Simulation summary

crystal & space group & case & theory & remark & principal ¹⁷⁷Hf hyperfine value (smallest in size) [MHz] & principal ¹⁷⁷Hf hyperfine value (middle in size) [MHz] & principal ¹⁷⁷Hf hyperfine value (largest in size) [MHz] \\
\hline
HfZrO₄ (HZO) & Pc & nearest-neighbor Al(Zr)–La(Zr) pair, polar orthorhombic phase, Hf and Zr in alternate (001) planes, charge -1, spin 1/2, about C1 symmetry, nucleus: Hf with 7 O at 2.05 to 2.21 Å, 2.21 Å from the atom with the most spin & HSE06 & this charge is never the stable one; the isotropic part lacks core polarization & -22.3 & -23.0 & -24.7 \\
m-hafnium dioxide & - & nearest-neighbor S(O)–V(O) pair, charge +1, spin 1/2, on the O site with 3 Hf at a mean 2.08 Å and the O site with 3 Hf at a mean 2.08 Å, about C1 symmetry, nucleus: Hf with 6 O at 2.03 to 2.28 Å and 1 S at 2.50 Å, 5.95 Å from the atom with the most spin & HSE06 & hardly checked against measurements for such a metal; the orbital term is left out, and may be large; the isotropic part lacks core polarization & 42.5 & 42.9 & 50.4 \\